Computed values

wurtzite AlN(0001) capacitor with short-circuited Pt(111) electrodes, 8 cation planes thick, fcc Pt strained to fit the film, single domain, with 1/3 F added for each outermost cation at its top interface / r²SCAN+rVV10 (remark: not checked against measurements; an electrode reconstructed; an interface reacted) / change in mean electron barrier of both interfaces on polarization reversal (P<sub>up</sub> − P<sub>down</sub>) -0.14 eV / energy of the up-polarized state relative to the down-polarized state -0.28 J/m^2 / top-electrode voltage at which both polarization states are equally stable (to first order) 0.10 V
short-circuited W(110)/ZrO<sub>2</sub>(001)/W(110) capacitor with a polar Pca2_1 film, 8 cation planes thick, bcc W strained to fit the film, abrupt single-domain model, polarization counted from cubic fluorite, with 1 O removed for each outermost cation at its top interface / r²SCAN+rVV10 (remark: not checked against measurements) / change in mean electron barrier of both interfaces on polarization reversal (P<sub>up</sub> − P<sub>down</sub>) -0.67 eV / energy of the up-polarized state relative to the down-polarized state 0.43 J/m^2 / top-electrode voltage at which both polarization states are equally stable (to first order) -0.42 V
short-circuited Mo(110)/Hf<sub>0.5</sub>Zr<sub>0.5</sub>O<sub>2</sub>(001)/Mo(110) capacitor with a polar Pca2_1 film, 8 cation layers thick, ordered cation sublattice, bcc Mo matched to the film's in-plane cell, single-domain model with abrupt interfaces, polarization taken relative to cubic fluorite, Ti-substituted first electrode plane at the top interface / RPBE on r²SCAN+rVV10 geometries (remark: not checked against measurements; a band edge is near the Fermi level in r2SCAN+rVV10, so carriers may spill into the film; electrons in the film probably pin an interface's barrier) / change in mean electron barrier of both interfaces on polarization reversal (P<sub>up</sub> − P<sub>down</sub>) -0.41 eV
shorted FeCAP made of (001)-oriented Pca21 Hf<sub>0.5</sub>Zr<sub>0.5</sub>O<sub>2</sub> and (111)-oriented, titanium-terminated TiN electrodes, 8 cation planes thick, ordered alloy, rock-salt TiN strained to fit the film, abrupt single-domain model, polarization counted from cubic fluorite, with Ti in place of all the outermost cations at its top interface / r²SCAN+rVV10 (remark: not checked against measurements; sensitive to spin; electrons in the film probably pin an interface's barrier) / change in mean electron barrier of both interfaces on polarization reversal (P<sub>up</sub> − P<sub>down</sub>) -0.08 eV
a shorted capacitor of wurtzite Al0.67Sc0.33N (0001) on Pt(111) and under Hf-ended HfN(111), 8 cation planes thick, ordered alloy with zigzag chains of the rarer cation, fcc Pt and rock-salt HfN strained to fit the film, abrupt single-domain model / LDA on r²SCAN+rVV10 geometries (remark: not checked against measurements; a band edge may be pinned at the Fermi level) / change in mean electron barrier of both interfaces on polarization reversal (P<sub>up</sub> − P<sub>down</sub>) -0.53 eV